Crystal	Symmetry	Case	Method	Remark	Result
Sc2BiS	C2/m	-	MS1	-	DOS near E<sub>F</sub> (about ±0.4 eV) 0.481 states/eV per atom
Pd5 Sn7	I4mm	-4.5% [100] uniaxial strain	HSE06	-	DOS near E<sub>F</sub> (about ±0.4 eV) 0.290 states/eV per atom; strain energy E<sub>s</sub> 13.60 meV per atom; uniaxial stress (+ tensile, − compressive) -4.666 GPa
Ge1 Sn1	Pmna	-	LDA	-	DOS near E<sub>F</sub> (about ±0.4 eV) 0.097 states/eV per atom
B4 V1 Zr1	P6/mmm	1:1 superlattice	PBEsol	-	DOS near E<sub>F</sub> (about ±0.4 eV) 0.320 states/eV per atom; free-carrier plasma energy averaged over all directions 5.783 eV; bare in-plane plasma frequency ω<sub>p</sub>,ab 6.068 eV; ħω_p,c 5.166 eV; mean ρ<sub>0</sub> × λ over crystal directions 9.009 10⁻¹⁶ Ω m²; in-plane ρ<sub>0</sub> × λ (⊥ c) 8.231 10⁻¹⁶ Ω m²
Ga1 La3 O1	Pm-3m	-	PBEsol+SOC	-	DOS near E<sub>F</sub> (about ±0.4 eV) 0.679 states/eV per atom
Al1 Pd3	P4/mbm	-	PBEsol	-	DOS near E<sub>F</sub> (about ±0.4 eV) 0.635 states/eV per atom; Hill-averaged shear modulus G<sub>H</sub> 64.85 GPa; isotropic Young's modulus in the Voigt–Reuss–Hill (VRH) scheme 174.2 GPa; elastic stiffness coefficient c<sub>11</sub> 298.8 GPa; elastic stiffness coefficient c<sub>12</sub> 104.6 GPa; elastic stiffness coefficient c<sub>13</sub> 152.9 GPa
Au1 Co3 Fe1 Ti1	R3m	-	TM	doubtful	DOS near E<sub>F</sub> (about ±0.4 eV) 0.923 states/eV per atom; electron spin polarization in an energy window around E<sub>F</sub> -50.94 %; maximum site-projected spin moment 2.510 μB
In6 S3 Se1	Pm	-	PBEsol	-	DOS near E<sub>F</sub> (about ±0.4 eV) 0.235 states/eV per atom; Γ-point frequency of the computational cell's topmost phonon branch 212.2 1/cm; formation energy referenced to the R-3m phases of In<sub>3</sub>Se<sub>2</sub> and In<sub>3</sub>S<sub>2</sub> 2.967 meV per atom
C4 Nb3 Si2 Ti3	P3m1	-	MS1	-	DOS near E<sub>F</sub> (about ±0.4 eV) 0.356 states/eV per atom
Ag1 Au1 Sc1	I4mm	-	PBEsol	-	DOS near E<sub>F</sub> (about ±0.4 eV) 0.367 states/eV per atom
N3 Y2 Zr1	C2/m	-	HSE06	-	DOS near E<sub>F</sub> (about ±0.4 eV) 0.164 states/eV per atom; Γ-point frequency of the computational cell's topmost phonon branch 579.3 1/cm
Sc6As2PSe3	C2/m	-	OFR2	-	DOS near E<sub>F</sub> (about ±0.4 eV) 0.405 states/eV per atom
PdNi2AgSn2	Cmmm	-	r2SCAN	-	DOS near E<sub>F</sub> (about ±0.4 eV) 0.470 states/eV per atom
Bi2 In1 Sr1	C2/m	-	HSE06	-	DOS near E<sub>F</sub> (about ±0.4 eV) 0.396 states/eV per atom
Mg2 Pt1	Fm-3m	-	PBEsol	doubtful	DOS near E<sub>F</sub> (about ±0.4 eV) 0.319 states/eV per atom
Hf1 Nb5 Pd2	Immm	-	PBEsol	-	DOS near E<sub>F</sub> (about ±0.4 eV) 1.008 states/eV per atom; Hill-averaged shear modulus G<sub>H</sub> 51.25 GPa; isotropic Young's modulus in the Voigt–Reuss–Hill (VRH) scheme 140.4 GPa; Γ-point frequency of the computational cell's topmost phonon branch 226.7 1/cm; polycrystalline Poisson's ratio ν (Hill average) 0.370; longitudinal acoustic velocity (polycrystalline average) 4.891 km s⁻¹
Ca1 Co2 La2	P2/m	-	OFR2	-	DOS near E<sub>F</sub> (about ±0.4 eV) 1.226 states/eV per atom
Ag2 Sn1	Cmcm	-	AM05	-	DOS near E<sub>F</sub> (about ±0.4 eV) 0.297 states/eV per atom
Hf1 Si1 Zr1	Ima2	-	SCAN	-	DOS near E<sub>F</sub> (about ±0.4 eV) 0.455 states/eV per atom
Zr2TiMnAl3	P6mm	-	PBEsol	-	DOS near E<sub>F</sub> (about ±0.4 eV) 0.769 states/eV per atom; electron spin polarization in an energy window around E<sub>F</sub> 13.02 %; Hill-averaged shear modulus G<sub>H</sub> 75.08 GPa; isotropic Young's modulus in the Voigt–Reuss–Hill (VRH) scheme 181.4 GPa; elastic stiffness coefficient c<sub>11</sub> 194.8 GPa; elastic stiffness coefficient c<sub>12</sub> 49.74 GPa
Al1 In3 N2 Sb2	Cm	-	HSE06	-	DOS near E<sub>F</sub> (about ±0.4 eV) 0.122 states/eV per atom
Ag1 Sn1 Y1	P-6m2	-	optB86b-vdW	-	DOS near E<sub>F</sub> (about ±0.4 eV) 0.404 states/eV per atom
W2SiC	Imm2	-	TPSS	-	DOS near E<sub>F</sub> (about ±0.4 eV) 0.285 states/eV per atom
Hf1 In4 Ta1	P4/mmm	-	r²SCAN+SOC	-	DOS near E<sub>F</sub> (about ±0.4 eV) 0.449 states/eV per atom; formation energy referenced to the P4/mmm phases of HfIn<sub>2</sub> and TaIn<sub>2</sub> -5.250 meV per atom